Crystal, Space group, Case, Method, Remark, Result, experiment
B2SeS, "R3m, No. 160", -, r2SCAN, -, net spin moment 0.00 μ_B/atom, -
CaLaTc4Si4, P4/mmm, -, "PBEsol, quasi-harmonic to first order", -, "direction-averaged linear CTE at 300 K from PBEsol 6.0 ×10⁻⁶ K⁻¹; mean linear CTE (300–1000 K, PBEsol) 6.5 ×10⁻⁶ K⁻¹; mode-averaged Grüneisen parameter at 300 K calculated with the PBEsol functional 1.06; αV BT (300 K, PBEsol) 2.31 MPa/K", -
LiBiO2, Ibam, -, DD-r2SCANH with spin-orbit coupling, -, "DD-r²SCANH direct–fundamental gap difference Eg,dir − Eg 0.00 eV", -
K2Zn3SnAs4, "Cm, No. 8", -, r2SCAN+rVV10, -, V/N 24.6 Å³/atom, -
CsCl-type CaPd, Pm-3m, compare: structure, RPBE, -, GGA-RPBE atomic volume 23.21 Å³/atom; RPBE formation energy -0.651 eV atom⁻¹, -
CsSiI3, R3m, -, r2SCAN+rVV10, -, computed Kane energy EP of the lowest direct interband transition 3.00 eV, -
SrZn2P2, "P-3m1, No. 164", -, "an optimally tuned hybrid (PBE-based, with a spin-orbit correction)", -, "offset of the lowest direct gap above the band gap, calculated with the optimally tuned hybrid 0.25 eV", -
YSbTe2, "P4/mmm, No. 123", -, r2SCAN+D4, -, ΔEf -0.72 eV atom⁻¹, -
ScRhH, P4/mmm, -, r2SCAN, -, intrinsic resistivity at 300 K 6.9 μΩ-cm, -
NiCd, "P4/mmm, No. 123", -, r2SCAN, -, net spin moment 0.00 μ_B/atom, -
PtSbS, "Pmn21, No. 31", -, r2SCAN with spin-orbit coupling, -, r2SCAN mean spin splitting at EF 81 meV, -
tetragonal BiOI, -, -, r2SCAN+rVV10, without LO-TO splitting, maximum zone-center phonon frequency (no LO-TO splitting) 448 cm-1, -
Cs2NaAuO2, "Ibam, No. 72", -, HSE06, -, computed VBM–CBM gap 1.57 eV, -
In2SeS2, "I41md, No. 109", -, an optimally tuned hybrid (PBE-based), -, optimally tuned short-range exact-exchange fraction 34.6 %; quadratic spread of the Wannier function used to tune the functional 2.30 Å², -
AcBiOS2, C2/m, -, HSE06, -, computed direct gap Eg^dir 1.47 eV, -
NiAs-type NiBi, -, -, r2SCAN, -, charge-current spin polarization Pj (majority spin positive) 0.0 %; minimum directional plasma frequency 5.68 eV; highest Drude plasma frequency along any direction 6.72 eV; ρλ 9.2 10⁻¹⁶ Ω m²; resistivity times electron mean free path along the axis where the product is smallest 8.4 10⁻¹⁶ Ω m²; worst-axis ρλ product 11.5 10⁻¹⁶ Ω m², -
SbTeI, "C2/m, No. 12", -, r2SCAN+rVV10, -, crystal density 5.83 g/cm3; energy relative to competing phases -27 meV atom⁻¹; crystal binding energy relative to isolated atoms 2.51 eV atom⁻¹, SbTeI (orthorhombic): density = 5.96 g/cm³ (X-ray density)
Lu3InO6, "R-3, No. 148", -, r2SCAN, -, ε_elec from r2SCAN 3.87, -
Li2AgSb, "F-43m, No. 216", -, r2SCAN, -, crystal density 5.59 g/cm3; energy relative to competing phases -6 meV atom⁻¹; crystal binding energy relative to isolated atoms 2.65 eV atom⁻¹, -
KNa(N3)2, "I422, No. 97", -, r2SCAN, -, net spin moment 0.00 μ_B/atom, -
tetragonal CsPb2Cl5, -, -, r2SCAN+rVV10, without LO-TO splitting, maximum zone-center phonon frequency (no LO-TO splitting) 220 cm-1, -
Ni3P, Pnma, -, PBEsol, -, crystal density 7.99 g/cm3; total DOS at the Fermi energy 0.59 per eV per atom, Ni3P (I-4): density = 7.66 g/cm³ (X-ray)
LaAlTeO6, "P312, No. 149", temperature: 300, "Boltzmann equation in PET-MAD, on a structure that the potential relaxed and DFT didn't", -, "average phonon thermal conductivity at 300 K from Boltzmann transport with an ML potential 8.43 W/mK; κph at 300 K along the most thermally conductive direction, from the BTE using a machine learning potential (MLP) 8.66 W/mK; lattice thermal conductivity along the least conductive direction at 300 K (BTE, machine-learned potential) 7.98 W/mK; max-to-min anisotropy ratio of the phonon thermal conductivity at 300 K from BTE calculations with a machine-learned force field 1.09; MLIP-BTE average κ_lat at 300 K with no isotope scattering 8.47 W/mK; mean relative phonon linewidth at 300 K (BTE, machine-learning potential) 1.1 %", -
zinc-blende ZnSe, F-43m, -, r2SCAN, -, ΔEf -0.85 eV atom⁻¹, formation enthalpy = -163.2 kJ/mol (298 K)
Sr4Pt4GeP3, "R3, No. 146", -, r2SCAN, -, net spin moment 0.00 μ_B/atom, -
AgAlSnSe4, "I-4, No. 82", -, r2SCAN, -, V/N 27.3 Å³/atom, -
RaCO3, P63mc, -, r2SCAN, -, ΔEf -2.37 eV atom⁻¹, -
RbAlSi2O6, C2221, -, LDA, -, crystal density 2.94 g/cm3, -
ThTi2O6, "P-31m, No. 162", -, HSE06, -, high-frequency dielectric constant 4.71; lowest optical phonon frequency at Γ 58 cm-1; highest Γ-point phonon frequency including LO–TO splitting 771 cm-1, -
TlSbF4, P21/m, -, HSE06, -, high-frequency dielectric constant 2.60; lowest optical phonon frequency at Γ -7 cm-1; highest Γ-point phonon frequency including LO–TO splitting 576 cm-1, -
AcCuBi2, "P4/nmm, No. 129", -, PBEsol, -, ΔEf -0.54 eV atom⁻¹, -
Ba2P, "R-3m, No. 166", -, r2SCAN+rVV10, -, ΔEf -1.02 eV atom⁻¹, -